near-interface V_O in a SiO2/Si3N4 stack, d = 0.2 Å from interface 1 into a-Si3N4, local coordination 2 × Si | HISS (remark: one site in one model; the carrier is trapped on other atoms nearby; the same calculation in HSE06 missed its lab check) | defect level (0/-1) above E_V of a-Si3N4 3.98 eV
near-interface V_N, Si3N4 on the polar faces of Al0.25Ga0.75N, 3.3-Å depth in Al0.25Ga0.75N relative to interface 2, (000-1) (N-polar) Al0.25Ga0.75N face adjoining Si3N4, bonded to 1 Al plus 3 Ga atoms | HSE (remark: one site in one model; a metastable level; this method missed its lab check) | defect level (+1/0) above E_V of a-Si3N4 2.81 eV | trap depth below the conduction band of amorphous Si3N4, +1/0 transition 1.63 eV | Fermi level position above the Al0.25Ga0.75N VBM where the stable charge state changes between 0 and -1 2.55 eV | CTL (0/-1) depth below the Al0.25Ga0.75N CBM 1.17 eV | defect level (0/-1) above E_V of a-Si3N4 2.11 eV | trap depth below the conduction band of amorphous Si3N4, 0/-1 transition 2.33 eV
nitrogen vacancy near the a-Al2O3/a-Si3N4 interface, mixed Al/Si coordination (2 Al, 2 Si), 0.2 Å inside a-Si3N4 from interface 2 | HSE (remark: one site in one model; a metastable level; the defect moves or rebonds away from this site; includes a wider rearrangement of the stack; not converged with the cell's size; this method missed its lab check) | defect level (+3/+2) above E_V of a-Si3N4 3.02 eV | trap depth below the conduction band of amorphous Si3N4, +3/+2 transition 1.43 eV | defect level (+3/+2) above E_V of a-Al2O3 5.16 eV | trap depth below the conduction band of amorphous Al2O3, +3/+2 transition 0.28 eV
interstitial H near the interface of Si3N4 on Si(001), 0.3 Å into the Si from interface 2, bonded to 1 N at charge +1, bonded to 1 Si at charge -1 | HSE (remark: one site in one model; a metastable level; the H stays a proton, with its electrons on the stack's own atoms; this method missed its lab check) | defect level (0/-1) above E_V of a-Si3N4 1.76 eV | trap depth below the conduction band of amorphous Si3N4, 0/-1 transition 2.69 eV